Relaxed structures from a DFT study of interstitial O near the interface of amorphous HfO2 on amorphous Al2O3

They can include metastable forms and reference structures, such as a clean host or a free molecule. Learned potentials proposed many of the starting structures, and made any amorphous part.

A periodic cell (Al52Hf40O159, charge -1, net moment 1 μB), relaxed in r2SCAN:
251
Lattice="11 0 0 0 11 0 0 0 23.3476" pbc="T T T"
Al 3.338 7.161 0.019
O 2.818 2.776 0.102
O 0.763 4.509 0.205
Hf 0.087 6.557 0.23
Hf 4.732 2.287 0.442
Hf 1.221 9.497 0.357
O 9.71 3.072 0.514
O 2.441 0.164 0.568
O 7.133 7.262 0.645
O 3.745 5.501 0.678
Hf 8.216 1.832 0.819
Hf 4.545 9.992 0.981
Hf 8.103 8.939 1.117
O 1.751 7.614 1.204
O 10.08 8.221 1.158
O 4.453 7.849 1.338
O 8.623 10.969 1.496
O 7.552 4.993 1.588
O 0.943 1.895 1.73
Hf 5.433 5.832 1.836
O 6.343 9.824 1.817
O 4.475 1.145 2.029
O 5.135 3.763 1.952
O 10.245 5.672 2.051
Hf 0.096 3.765 2.165
O 0.908 9.837 2.379
O 7.132 1.776 2.653
O 3.471 9.941 2.669
Hf 2.377 0.723 2.766
O 1.699 4.384 3.028
Hf 2.956 7.993 3.071
Hf 10.738 8.253 3.134
O 8.471 9.02 3.184
Hf 8.468 5.266 3.342
O 3.989 6.303 3.375
Hf 7.408 10.885 3.373
O 9.566 3.479 3.54
O 6.642 6.468 3.492
Hf 5.311 2.635 3.654
O 1.265 7.115 3.724
O 3.493 1.834 4.134
O 9.453 6.955 4.203
O 7.103 3.973 4.341
O 8.981 0.536 4.5
O 1.283 0.845 4.454
O 4.513 4.215 4.61
Hf 2.612 5.181 4.589
Hf 7.486 7.933 4.742
O 6.385 9.753 4.748
Hf 8.399 2.497 5.036
O 3.224 8.547 4.961
O 10.816 9.119 4.958
O 6.454 1.561 5.158
Hf 10.784 0.073 5.47
O 1.911 3.526 5.563
Hf 5.717 5.555 5.613
O 7.755 6.05 5.753
O 5.768 7.586 5.861
Hf 4.651 9.283 6.027
O 4.181 0.264 6.077
Hf 2.63 1.633 6.09
O 10.06 5.083 6.118
O 1.333 6.05 6.061
Hf 10.537 7.182 6.098
O 10.296 2.071 6.164
O 8.608 8.602 6.229
O 3.82 5.864 6.461
O 1.425 0.015 6.832
O 8.109 3.17 6.892
O 4.336 2.814 6.994
Hf 0.644 4.137 7.007
Hf 5.656 1.243 7.177
O 0.927 8.205 7.326
O 9.911 10.614 7.394
O 7.737 0.822 7.494
O 6.274 4.999 7.499
Hf 8.422 5.102 7.474
Hf 7.928 9.836 7.574
Hf 2.568 6.947 7.661
O 5.886 10.124 7.689
O 1.597 2.43 7.826
O 3.708 8.694 7.841
O 9.598 6.915 7.861
Hf 9.438 1.796 8.061
O 10.068 3.808 8.404
O 1.5 5.335 8.408
Hf 0.651 9.934 8.361
Hf 4.876 4.034 8.603
O 3.86 0.792 8.654
O 5.999 2.361 8.917
O 4.113 5.904 9.274
O 10.986 0.814 9.356
O 8.399 9.254 9.365
Hf 4.281 9.938 9.416
O 8.362 5.478 9.526
Hf 2.207 1.66 9.602
O 3.183 3.515 9.683
O 2.124 10.343 9.742
O 2.237 7.31 9.936
Hf 9.431 7.329 9.861
O 10.993 8.679 9.915
O 8.844 2.182 9.964
O 5.797 8.456 9.998
Hf 2.175 5.227 10.296
O 5.847 10.952 10.418
O 0.772 3.776 10.527
Hf 9.565 4.048 10.502
O 5.614 3.999 10.778
Hf 4.535 7.137 10.844
Hf 5.595 1.907 10.874
O 10.528 6.042 10.987
Hf 7.241 9.606 11.055
O 3.714 1.488 11.238
O 3.648 8.958 11.226
Hf 10.17 0.83 11.272
Hf 1.526 8.895 11.352
O 8.369 7.865 11.482
O 1.269 1.435 11.566
O 8.222 0.288 11.747
O 8.241 4.433 12.033
O 3.228 5.935 12
O 6.135 6.505 12.011
O 10.14 2.678 12.084
Al 6.509 4.759 12.055
O 10.957 10.105 12.09
Al 0.846 3.159 12.191
Al 2.727 1.213 12.715
O 6.443 2.096 12.701
Al 10.746 6.263 12.752
O 1.119 7.438 12.795
Al 7.483 7.329 12.971
O 6.844 9.101 12.987
O 0.593 4.739 13.064
O 2.125 10.44 13.161
Al 8.105 1.347 13.311
O 2.232 2.918 13.303
O 9.074 6.336 13.544
Al 2.769 6.608 13.609
O 4.207 0.679 13.686
O 9.798 0.721 13.669
Al 0.32 10.658 13.846
O 6.588 4.644 13.851
Al 8.374 4.554 13.969
O 3.533 8.201 13.987
Al 5.606 1.567 14.223
Al 3.562 10.013 14.237
O 8.632 2.817 14.278
O 7.018 0.493 14.508
O 4.362 5.914 14.507
Al 1.512 4.046 14.635
O 6.774 7.31 14.734
Al 6.847 9.733 14.651
O 0.86 1.173 14.834
Al 10.214 2.105 14.897
O 1.882 5.827 14.981
Al 4.913 7.577 15.028
Al 5.406 4.679 15.155
O 5.186 9.518 15.241
O 10.83 9.629 15.197
O 10.835 3.795 15.337
O 5.24 2.884 15.355
O 8.24 9.193 15.6
O 8.454 5.201 15.795
O 2.999 10.702 15.768
O 2.366 3.098 15.917
Al 8.239 7.306 15.878
Al 2.182 1.273 16.015
O 10.018 7.08 16.18
O 9.654 1.206 16.316
Al 10.256 5.169 16.435
Al 9.337 10.411 16.35
Al 0.079 8.464 16.497
Al 2.191 6.254 16.691
O 4.408 7.466 16.708
O 5.925 4.958 16.881
Al 4.366 10.278 16.957
O 5.276 0.754 17.07
Al 5.534 2.42 17.104
O 1.66 7.925 17.121
O 7.278 2.848 17.332
Al 7.664 4.659 17.339
O 3.316 5.068 17.312
O 0.728 5.527 17.368
O 7.448 7.217 17.487
Al 8.526 1.647 17.567
O 10.383 9.709 17.626
O 8.044 10.963 17.634
O 2.518 1.504 17.715
Al 2.608 3.339 17.707
Al 5.717 7.683 17.83
O 9.63 4.348 17.934
O 5.6 9.412 18.031
O 3.023 10.056 18.215
O 4.478 3.17 18.339
Al 4.861 5.04 18.426
Al 2.181 8.634 18.684
Al 6.96 10.225 18.767
O 1.201 3.512 18.879
Al 0.203 5.008 19.034
O 9.132 2.041 19.143
O 7.693 5.117 19.078
Al 2.736 0.513 19.247
O 5.503 6.617 19.181
Al 10.748 10.374 19.24
Al 8.007 6.945 19.305
O 3.342 5.109 19.416
O 9.725 6.921 19.537
O 0.907 0.634 19.579
Al 8.856 3.825 19.599
O 7.653 8.822 19.581
O 0.721 8.968 19.65
O 3.075 7.891 19.969
O 6.735 0.442 20.109
O 1.076 6.203 20.058
O 2.823 2.041 20.23
Al 1.068 2.326 20.198
O 5.512 4.404 20.309
Al 4.004 3.331 20.372
O 9.49 10.765 20.392
O 10.326 4.176 20.541
Al 0.028 7.558 20.468
Al 8.301 1.284 20.562
O 3.799 10.648 20.557
Al 2.728 6.177 20.761
O 7.912 3.051 20.926
Al 5.751 6.066 21.01
O 7.32 6.929 21.103
Al 3.996 8.868 21.15
Al 5.291 0.342 21.262
Al 7.255 8.673 21.287
O 5.074 2.253 21.44
O 3.12 4.418 21.484
O 5.678 9.367 21.571
Al 6.415 3.489 21.662
O 4.362 6.953 21.75
O 0.555 2.416 21.928
Al 9.584 10.6 22.14
O 0.101 8.124 22.179
O 8.524 0.986 22.328
Al 10.421 3.858 22.355
O 6.367 5.085 22.509
O 1.965 6.344 22.465
O 8.419 9.297 22.466
O 9.484 5.537 22.721
O 3.134 8.971 22.796
O 0.103 10.96 22.916
O 5.196 0.395 23.044
Al 2.533 4.554 23.11
Al 1.355 1.548 23.336
O 6.675 2.701 23.315
Al 7.804 5.752 23.306

A periodic cell (Al52Hf40O159, charge -2), relaxed in r2SCAN:
251
Lattice="11 0 0 0 11 0 0 0 23.3476" pbc="T T T"
Al 3.329 7.165 0.005
O 0.781 4.523 0.151
Hf 0.061 6.557 0.269
Hf 1.218 9.507 0.313
Hf 4.728 2.321 0.45
O 2.445 0.175 0.502
O 9.698 3.079 0.505
O 3.777 5.457 0.517
O 7.109 7.259 0.639
Hf 8.189 1.846 0.806
Hf 4.521 10.002 0.952
O 1.763 7.615 1.149
Hf 8.052 8.956 1.096
O 10.017 8.199 1.161
O 4.434 7.835 1.315
O 8.607 10.983 1.462
O 7.497 4.968 1.573
O 1.021 1.948 1.665
O 6.307 9.846 1.807
Hf 5.37 5.839 1.851
O 4.404 1.163 2.002
O 5.08 3.774 1.966
O 10.198 5.62 2.01
Hf 0.087 3.767 2.159
O 0.869 9.874 2.312
O 7.036 1.763 2.567
O 3.426 9.938 2.622
Hf 2.367 0.74 2.748
O 1.648 4.424 3.056
Hf 2.883 8.001 3.055
Hf 10.64 8.392 3.144
O 8.419 9.049 3.174
Hf 8.431 5.25 3.321
O 3.89 6.282 3.303
Hf 7.357 10.916 3.399
O 9.547 3.461 3.512
O 6.606 6.461 3.464
Hf 5.308 2.639 3.674
O 1.147 7.222 3.667
O 3.497 1.833 4.136
O 9.395 6.957 4.153
O 7.093 3.952 4.323
O 8.974 0.577 4.448
O 1.253 0.888 4.402
O 4.512 4.235 4.627
Hf 2.61 5.166 4.627
Hf 7.429 7.917 4.724
O 6.338 9.733 4.725
O 3.185 8.55 4.93
O 10.725 9.196 4.955
O 6.484 1.505 5.083
Hf 8.387 2.509 5.054
Hf 10.772 0.14 5.461
O 1.915 3.51 5.563
Hf 5.671 5.54 5.72
O 7.713 6.034 5.766
O 5.73 7.572 5.845
O 1.258 6.052 6.005
Hf 4.612 9.27 6.028
O 4.185 0.252 6.072
Hf 2.663 1.643 6.112
O 10.016 5.036 6.097
Hf 10.445 7.149 6.051
O 10.266 2.092 6.182
O 8.564 8.572 6.213
O 3.762 5.927 6.438
O 1.41 0.021 6.779
O 8.052 3.146 6.913
O 4.361 2.796 7.031
Hf 0.628 4.094 7.009
O 0.82 8.23 7.242
Hf 5.6 1.23 7.284
O 9.863 10.644 7.363
Hf 8.402 5.071 7.493
O 7.68 0.806 7.555
O 6.244 5.007 7.572
Hf 2.414 6.985 7.618
Hf 7.899 9.817 7.57
O 5.87 10.03 7.679
O 1.607 2.388 7.821
O 9.565 6.863 7.831
O 3.658 8.659 7.814
Hf 9.392 1.781 8.097
O 1.625 5.221 8.323
Hf 0.605 9.968 8.321
O 10.071 3.787 8.406
O 3.909 0.708 8.648
Hf 4.934 4.089 8.858
O 6.001 2.329 9.007
O 10.933 0.81 9.343
O 8.329 9.19 9.345
Hf 4.289 9.812 9.427
O 8.365 5.422 9.541
Hf 2.272 1.632 9.597
O 4.188 5.876 9.608
O 3.205 3.471 9.684
O 1.924 7.266 9.73
O 2.068 10.36 9.665
Hf 9.404 7.287 9.84
O 10.875 8.748 9.85
O 8.849 2.2 9.993
O 5.781 8.434 10.192
Hf 2.281 5.327 10.28
O 5.886 10.876 10.407
Hf 9.636 4.038 10.532
O 0.831 3.853 10.551
Hf 5.689 1.785 10.945
O 5.673 3.898 10.889
O 10.493 6.038 10.996
O 3.442 8.919 11.069
Hf 7.303 9.566 11.115
O 3.779 1.454 11.22
Hf 1.414 8.831 11.242
Hf 10.202 0.842 11.288
Hf 4.692 7.254 11.436
O 1.345 1.443 11.525
O 8.422 7.81 11.465
O 8.243 0.326 11.745
O 10.246 2.669 12.104
O 8.349 4.331 12.114
Al 6.626 4.625 12.14
O 3.031 6.122 12.08
O 6.402 6.352 12.083
O 10.988 10.122 12.077
Al 0.944 3.177 12.184
Al 2.792 1.157 12.702
Al 10.707 6.221 12.75
O 6.509 2.049 12.785
O 0.953 7.497 12.824
Al 7.61 7.306 13.041
O 0.645 4.753 13.104
O 4.842 8.229 13.124
O 7.294 9.132 13.091
O 2.142 10.46 13.215
O 2.28 2.877 13.344
Al 8.138 1.257 13.392
O 4.306 0.569 13.592
O 9.106 6.277 13.598
O 9.851 0.686 13.697
Al 2.48 6.755 13.704
O 6.638 4.498 13.938
Al 0.376 10.633 13.87
Al 8.427 4.48 14.048
Al 5.639 1.461 14.243
Al 3.578 9.901 14.247
O 8.677 2.741 14.342
O 4.373 5.803 14.468
O 7.036 0.398 14.598
O 2.98 8.203 14.593
Al 1.548 4.065 14.659
Al 6.87 9.59 14.735
O 6.836 7.325 14.782
O 0.903 1.178 14.895
Al 10.272 2.072 14.926
Al 4.786 7.542 14.857
O 1.904 5.788 15.097
Al 5.385 4.575 15.154
O 10.841 9.623 15.226
O 10.869 3.772 15.362
O 5.179 9.46 15.351
O 5.247 2.713 15.466
O 8.491 5.151 15.838
O 8.253 9.157 15.769
O 3.188 10.893 15.754
Al 8.251 7.294 15.932
Al 2.245 1.354 16.021
O 2.447 3.195 15.974
O 10.028 7.052 16.231
O 9.725 1.193 16.365
Al 9.367 10.399 16.405
Al 10.326 5.169 16.452
Al 0.113 8.431 16.499
O 4.298 7.216 16.647
Al 2.416 6.293 16.783
O 5.884 4.852 16.901
Al 4.379 10.269 16.974
Al 5.576 2.331 17.224
O 1.639 7.891 17.211
O 7.309 2.842 17.421
Al 7.66 4.681 17.359
O 0.82 5.476 17.361
O 5.425 0.634 17.511
O 7.381 7.104 17.5
Al 8.6 1.665 17.598
O 8.081 0.001 17.67
O 2.538 1.559 17.742
Al 5.613 7.554 17.742
O 10.415 9.67 17.658
Al 2.564 3.397 17.763
O 3.236 5.143 17.927
O 9.671 4.403 17.989
O 5.508 9.259 18.001
O 2.973 10.072 18.178
O 4.46 3.127 18.44
Al 4.942 4.952 18.463
Al 6.777 10.332 18.623
Al 2.138 8.665 18.698
O 1.218 3.515 18.966
Al 0.235 5.017 19.016
O 7.665 5.136 19.105
Al 2.723 0.507 19.229
O 9.219 2.067 19.174
O 5.35 6.567 19.164
Al 8.002 7.027 19.277
Al 10.724 10.363 19.254
O 0.89 0.627 19.542
O 7.591 8.921 19.474
Al 8.872 3.862 19.61
O 9.706 7.005 19.558
O 0.738 9.01 19.737
O 3.097 7.915 19.937
O 1.121 6.265 19.97
O 6.722 0.449 20.112
Al 1.032 2.282 20.207
O 2.783 1.97 20.31
O 5.38 4.439 20.278
Al 4 3.206 20.383
O 9.483 10.775 20.412
Al 8.297 1.279 20.53
Al 0.026 7.578 20.482
O 3.825 10.642 20.516
O 10.315 4.26 20.569
Al 2.71 6.312 20.764
O 7.871 3.049 20.862
Al 5.753 6.109 20.968
O 7.269 7.033 21.007
O 3.003 4.534 21.111
Al 4.015 8.892 21.132
Al 7.258 8.778 21.185
Al 5.307 0.332 21.266
O 5.094 2.26 21.428
Al 6.414 3.506 21.636
O 5.675 9.4 21.596
O 4.351 6.974 21.713
O 0.511 2.42 21.912
O 0.099 8.114 22.201
Al 9.554 10.633 22.158
O 8.494 1.023 22.311
Al 10.408 3.884 22.358
O 6.427 5.119 22.395
O 1.962 6.357 22.414
O 8.393 9.32 22.444
O 9.461 5.561 22.729
O 3.135 8.975 22.76
Al 2.528 4.578 22.889
O 0.094 10.97 22.894
O 5.197 0.428 23.045
O 2.858 2.819 23.23
Al 1.383 1.567 23.278
O 6.653 2.753 23.294
Al 7.793 5.752 23.33

A periodic cell (Al52Hf40O159), relaxed in HSE06:
251
Lattice="11 0 0 0 11 0 0 0 23.3476" pbc="T T T"
Al 3.302 7.207 0.036
O 0.772 4.538 0.16
Hf 0.036 6.569 0.256
Hf 1.194 9.561 0.335
Hf 4.739 2.309 0.438
O 2.406 0.225 0.504
O 9.691 3.055 0.525
O 3.757 5.507 0.555
O 7.007 7.256 0.638
Hf 8.195 1.803 0.772
Hf 4.5 10.025 0.995
Hf 8.011 8.929 1.074
O 1.712 7.656 1.168
O 9.961 8.172 1.157
O 4.396 7.87 1.355
O 8.575 10.944 1.448
O 7.493 5.027 1.534
O 1.03 1.986 1.684
Hf 5.39 5.859 1.83
O 6.29 9.838 1.828
O 5.098 3.767 1.941
O 4.407 1.144 1.991
O 10.195 5.631 2.009
Hf 0.089 3.794 2.17
O 0.783 9.93 2.306
O 7.071 1.755 2.577
O 3.348 9.95 2.626
Hf 2.358 0.768 2.761
O 1.643 4.439 3.085
Hf 2.883 7.994 3.076
Hf 10.628 8.402 3.129
O 8.423 9.04 3.161
Hf 8.439 5.274 3.274
O 3.904 6.286 3.324
Hf 7.396 10.9 3.375
O 9.558 3.499 3.532
O 6.611 6.46 3.493
Hf 5.328 2.65 3.653
O 1.141 7.259 3.708
O 3.51 1.847 4.131
O 9.414 6.971 4.167
O 7.111 3.969 4.314
O 8.989 0.582 4.464
O 1.286 0.875 4.451
O 4.546 4.234 4.616
Hf 2.654 5.142 4.626
Hf 7.479 7.928 4.739
O 6.38 9.756 4.741
O 3.249 8.546 4.941
Hf 8.415 2.526 5.045
O 10.749 9.182 4.977
O 6.483 1.562 5.128
Hf 10.783 0.125 5.484
O 1.927 3.514 5.588
Hf 5.745 5.556 5.652
O 7.762 6.052 5.766
O 5.772 7.582 5.861
O 1.365 6.058 6.047
Hf 4.664 9.285 6.022
O 4.199 0.268 6.082
Hf 2.651 1.633 6.101
O 10.091 5.099 6.133
Hf 10.561 7.186 6.059
O 10.299 2.087 6.181
O 8.585 8.607 6.228
O 3.839 5.858 6.484
O 1.428 0.028 6.825
O 8.131 3.187 6.903
O 4.365 2.814 6.997
Hf 0.663 4.14 7.029
Hf 5.669 1.242 7.186
O 0.941 8.212 7.307
O 9.917 10.635 7.405
O 7.746 0.831 7.5
O 6.301 5.005 7.529
Hf 8.455 5.122 7.481
Hf 7.941 9.843 7.577
Hf 2.573 6.956 7.66
O 5.9 10.122 7.682
O 1.619 2.429 7.837
O 9.626 6.933 7.846
O 3.721 8.694 7.838
Hf 9.442 1.809 8.08
O 10.092 3.812 8.422
O 1.527 5.343 8.416
Hf 0.66 9.943 8.356
Hf 4.897 4.036 8.62
O 3.889 0.794 8.67
O 6.013 2.359 8.924
O 4.141 5.894 9.323
O 0.011 0.815 9.37
O 8.404 9.236 9.363
Hf 4.297 9.931 9.416
O 8.407 5.489 9.532
Hf 2.227 1.655 9.615
O 3.204 3.509 9.687
O 2.138 10.344 9.734
Hf 9.454 7.333 9.852
O 0.018 8.682 9.911
O 8.896 2.187 9.995
O 2.265 7.307 9.95
O 5.796 8.459 10.021
Hf 2.221 5.23 10.304
O 5.869 10.945 10.417
Hf 9.601 4.063 10.525
O 0.807 3.802 10.567
O 5.624 3.977 10.787
Hf 5.594 1.89 10.867
Hf 4.535 7.152 10.881
O 10.532 6.053 11.018
Hf 7.261 9.601 11.057
O 3.715 1.489 11.25
O 3.644 8.976 11.231
Hf 10.206 0.855 11.294
Hf 1.534 8.894 11.35
O 8.39 7.87 11.476
O 1.291 1.451 11.589
O 8.262 0.269 11.753
O 8.24 4.424 12.043
Al 6.514 4.75 12.045
O 3.237 5.948 12.041
O 6.151 6.492 12.016
O 10.181 2.712 12.116
O 10.994 10.117 12.102
Al 0.885 3.18 12.23
Al 2.741 1.207 12.734
O 6.474 2.048 12.688
Al 10.761 6.272 12.775
O 1.131 7.455 12.83
Al 7.512 7.315 12.945
O 6.861 9.088 12.991
O 0.653 4.774 13.104
O 2.128 10.45 13.229
Al 8.119 1.306 13.312
O 2.251 2.909 13.364
O 9.074 6.322 13.547
O 4.261 0.629 13.633
O 9.828 0.731 13.659
Al 2.753 6.626 13.65
O 6.551 4.573 13.838
Al 0.328 10.663 13.873
Al 8.352 4.513 13.957
O 3.606 8.195 13.968
Al 5.639 1.524 14.182
Al 3.591 10.017 14.248
O 8.621 2.781 14.277
O 7.029 0.442 14.526
O 4.366 5.892 14.598
Al 1.521 4.102 14.673
O 6.796 7.29 14.687
Al 6.839 9.672 14.664
O 0.867 1.197 14.871
Al 10.221 2.105 14.881
Al 4.964 7.549 15.029
Al 5.385 4.591 15.139
O 1.917 5.858 15.069
O 10.748 9.659 15.215
O 10.837 3.783 15.333
O 5.176 9.498 15.305
O 5.234 2.768 15.384
O 8.173 9.135 15.699
O 8.423 5.139 15.755
Al 8.231 7.203 15.835
O 3.079 10.852 15.76
Al 2.174 1.379 16.036
O 2.41 3.219 15.982
O 9.988 7.034 16.133
O 9.666 1.21 16.308
Al 10.238 5.144 16.413
Al 9.252 10.431 16.362
Al 10.939 8.47 16.502
Al 2.197 6.326 16.812
O 5.044 7.219 16.802
O 3.674 7.706 16.804
O 5.834 4.725 16.918
Al 4.233 10.263 16.997
Al 5.524 2.558 17.179
O 1.431 7.939 17.207
O 5.273 0.802 17.425
O 7.286 2.871 17.444
Al 7.652 4.774 17.389
O 0.695 5.486 17.352
O 7.541 6.858 17.484
O 7.95 0.077 17.578
Al 8.586 1.723 17.554
O 10.249 9.701 17.647
O 2.438 1.58 17.747
Al 2.518 3.438 17.778
O 9.549 4.377 17.934
O 3.187 5.249 17.859
O 5.48 9.452 18.033
Al 6.125 7.843 18.181
O 2.88 10.118 18.206
O 4.342 3.214 18.429
Al 4.875 5.09 18.443
Al 6.459 10.84 18.4
Al 2.114 8.65 18.666
O 1.162 3.589 18.955
Al 0.142 5.1 19.051
O 9.205 1.992 19.155
O 7.644 5.043 19.208
Al 10.664 10.374 19.234
Al 2.612 0.549 19.262
O 5.42 6.624 19.258
Al 8.117 6.768 19.428
O 7.436 8.494 19.375
O 0.788 0.668 19.577
Al 8.848 3.755 19.599
O 9.833 6.756 19.564
O 0.672 9.002 19.674
O 6.641 0.498 20.046
O 1.18 6.266 19.962
O 3.061 7.952 19.955
Al 0.951 2.361 20.212
O 2.706 2.026 20.299
O 5.34 4.449 20.253
Al 3.95 3.241 20.375
O 9.349 10.649 20.353
Al 8.261 1.218 20.511
Al 0.078 7.559 20.48
O 3.753 10.684 20.525
O 10.293 4.159 20.562
O 7.831 2.97 20.841
Al 2.728 6.342 20.804
Al 5.726 6.075 21.026
O 2.998 4.568 21.146
Al 7.21 8.675 21.131
Al 3.97 8.93 21.135
O 7.351 6.901 21.206
Al 5.251 0.332 21.252
O 5.036 2.261 21.418
O 5.663 9.402 21.457
Al 6.384 3.467 21.607
O 4.334 6.994 21.734
O 0.51 2.428 21.953
Al 9.502 10.538 22.107
O 0.044 8.086 22.172
O 8.482 0.957 22.277
Al 10.389 3.874 22.389
O 6.335 5.043 22.43
O 1.948 6.391 22.438
O 8.313 9.258 22.406
O 9.444 5.531 22.722
O 3.136 9.009 22.783
O 0.024 10.881 22.835
Al 2.529 4.622 22.916
O 5.17 0.395 23.023
Al 7.741 5.796 23.231
Al 1.438 1.667 23.301
O 6.656 2.689 23.263
O 2.876 2.869 23.255
